Simulation summary

| formula | system | method | remark | result |
|---|---|---|---|---|
| Mo_i in amorphous Al2SiO5 | charge 0, mean over cells' lowest sites | r2SCAN meta-GGA | a learned potential made the glass | q_Bader(Mo) 1.42 e; net magnetic moment (spin) 3 μB |
| pristine molybdenum (110) substrate | surface Mo atom (bonded to H and 10 Mo, and to Si of the adsorbate; level with the adsorbate-free surface's top heavy atom; one of 2 alike) beside reacted SiH2(NHtBu)2 (split into C8H21N2Si (on Mo) and H (on Mo)), coverage 0.65 per nm² | r2SCAN on r2SCAN+rVV10 geometries | other products may be lower | Bader charge on Mo in the ground state 0.10 e; Bader charge on Mo in the core-hole state, including the charge of the hole -0.39 e |
| an extra Mo atom in amorphous SiO2 of low density | charge +1, mean over cells | r2SCAN meta-GGA | the glass is a bond-switching model | Bader charge of Mo at the highest-energy point of the migration path 0.91 e; saddle-point net spin moment for migration 5 μB; d_NN(Mo) at the migration transition state 2.38 Å; distortion energy of the amorphous matrix at the saddle point for migration 0.35 eV |
| 2H-molybdenum disulfide | missing Mo atom complexed with a substitutional P impurity at the S site (v_Mo–P_S), 2H polytype, at the measured lattice, charge -3, atom: Mo with 5 S at 2.36 to 2.42 Å and 1 P at 2.47 Å, 2.5 Å from the defect | r2SCAN meta-GGA | - | ground-state Bader charge of Mo 1.11 e; change in Mo Bader charge relative to the perfect crystal -0.13 e |